First-principles data

With r2SCAN+rVV10 on rev-vdW-DF2 geometries, we obtain for an ordered monolayer of the carboxylic acid C19H38O2 (R-COOH → RCOO* + H*, R = octadecyl, H* on a surface anion) on bare (10-10) surface of AlN (2.59 molecules per nm², 2 per cell) (remark: this kind of calculation missed its lab check; such changes were mostly too negative) a work function change upon coating (vacuum level shift, no band bending) of -1.44 eV.
With r2SCAN+rVV10 on rev-vdW-DF2 geometries, we obtain for an ordered monolayer of the phosphonic acid C4H11O3P (R-PO(OH)2 → RPO3H* + ½ H2, R = butyl) on clean aluminum (111) surface (4.84 molecules per nm², 1 per cell) (remark: this kind of calculation missed its lab check; such changes were mostly too negative; a thicker slab binds a little more weakly) a Φ_coated − Φ_uncoated of -2.27 eV.
With rev-vdW-DF2, we obtain for an ordered monolayer of the thiol C11H24OS (R-SH → RS* + ½ H2, R = 11-hydroxyundecyl) on clean silver (111) surface (5.56 molecules per nm², 2 per cell) (remark: this kind of calculation missed its lab check; without the metal adatoms that real thiolates bind; such changes were mostly too negative) a Φ_coated − Φ_uncoated of 0.40 eV.
With r2SCAN+rVV10 on rev-vdW-DF2 geometries, we obtain for an ordered monolayer of the amine C12H27N (R-NH2 → RNH2*, R = dodecyl) on bare Re(0001) (5.08 molecules per nm², 1 per cell) (remark: this kind of calculation missed its lab check; such changes were mostly too negative) a Φ_coated − Φ_uncoated of -3.19 eV.
With optB88-vdW on rev-vdW-DF2 geometries, we obtain for an ordered monolayer of the thiol C6H6S (R-SH → RS* + ½ H2, R = phenyl) on bare (100) surface of ZrN (3.18 molecules per nm², 1 per cell) (remark: this kind of calculation missed its lab check; such changes were mostly too negative; noisy by about 0.05 eV) a Φ_coated − Φ_uncoated of 0.89 eV.
Calculations on an ordered monolayer of the thiol C6H6S (R-SH → RS* + ½ H2, R = phenyl) on bare WC(0001), ending in W (3.9 molecules per nm², 2 per cell) with BEEF-vdW on rev-vdW-DF2 geometries (remark: this kind of calculation missed its lab check; such changes were mostly too negative; a ring has leant over, and binds through its carbons) yield a Φ_coated − Φ_uncoated of -1.85 eV.
With r2SCAN+rVV10 on rev-vdW-DF2 geometries, we obtain for an ordered monolayer of the phosphonic acid C2H7O3P (R-PO(OH)2 → RPO3H* + ½ H2, R = ethyl) on clean rhodium (111) surface (3.22 molecules per nm², 1 per cell) (remark: this kind of calculation missed its lab check; such changes were mostly too negative) a Φ_coated − Φ_uncoated of -1.41 eV.
With BEEF-vdW on rev-vdW-DF2 geometries, we obtain for an ordered monolayer of the carboxylic acid C9H18O2 (R-COOH → RCOO* + ½ H2, R = octyl) on bare RuAl(110) (3.19 molecules per nm², 2 per cell) (remark: this kind of calculation missed its lab check; r2SCAN+rVV10's magnetism here may be an artefact; such changes were mostly too negative) a Φ_coated − Φ_uncoated of -1.18 eV.